Formula & Symmetry & Case & Method & Remark & Result \\
\hline
diffusion of the Si vacancy along the coincidence interface of tetragonal MoSi2(110) with TiN(001) & - & matched at 6:12 surface cells, rotated by 1.7°, TiN strained by 2.7% and -3.8% & RPBE & the same calculation in r2SCAN missed its lab check; an idealized interface & segregation energy from the same defect in bulk MoSi2 (negative if bound) -1.74 eV \\
titanium mononitride (TiN) & No. 225 & (211) surface plane, 15.5 Å slab, relaxed in the 1×1 cell, cut between atomic planes 0.86 Å apart, with Ti and N outermost on both sides, for the outermost N atom & DFT (r2SCAN) & r2SCAN probably overstates the clean faces' magnetism & outward displacement from the bulk site -0.18 Å; lateral displacement from the bulk site 0.09 Å; Bader charge -1.41 e; shortest N-Ti distance 1.89 Å; atomic magnetic moment 0.01 μB \\
InGaZnO4 & P2/m & vacancy of Ga next to interstitial H, with its cations ordered, net spin 1 μB at charge -1 and 0 μB at charge -2 & HISS & one charge is never the lowest (negative U); such values missed their lab check & relaxation energy (charge -1, from the geometry of charge -2) 1.15 eV; Huang Rhys factor (charge -1, from the geometry of charge -2) 43; effective phonon energy (charge -1, along the -1/-2 configuration coordinate) 23 meV; relaxation energy (charge -2, from the geometry of charge -1) 1.43 eV; Huang Rhys factor (charge -2, from the geometry of charge -1) 45; effective phonon energy (charge -2, along the -1/-2 configuration coordinate) 28 meV \\
monoclinic gallium(III) oxide & - & Ca$_\text{Ga}$ center, octahedral Ga site, charge -1, no free-carrier scattering, 1e20 defects/cm³, averaged over directions & PBEsol (partly with r2SCAN force constants) + T-matrix and Boltzmann transport & the same calculation in r2SCAN missed its lab check on dopants that give free carriers; the defect's scattering is probably a little low; probably a little high, from the phonon mesh & reduction of the lattice thermal conductivity at 300 K 11 %; added thermal resistivity at 300 K 7.1 m K/kW \\